Computed values

At the r²SCAN level, heavily boron-doped β-Ga<sub>2</sub>O<sub>3</sub> (C2/m) with dopants occupying 4.17% of the gallium sites (1.6×10²¹ atoms/cm³) (periodic array of neutral dopants, site beside 4 O, at the undoped r2SCAN lattice, site symmetry m) (remark: not checked against measurements; another form is close in energy, and other methods may prefer it) shows an average B nearest-neighbor distance of 1.688 Å, a shortest distance from B to an atom in its first coordination shell of 1.394 Å, a maximum B–ligand bond length of 2.518 Å, a B offset from the regular lattice position of 0.56 Å, a mean nearest-neighbour distance at the substitution site in the pristine host of 1.847 Å and an average linear lattice expansion if the cell were free to relax of -0.300 %.